Within r²SCAN+rVV10, La<sub>6</sub>Sn<sub>2</sub>SbSe<sub>3</sub> (space group No. 12) (remark: metallic, and in good metals electrons carry most of the heat) is found to have a bulk over shear modulus of 1.77, a longitudinal sound speed of 4.10 km/s, a transverse sound speed of 2.33 km/s, a mean sound speed of 2.59 km/s, a Debye temperature of 243 K and a minimum lattice thermal conductivity of 0.48 W/(m K).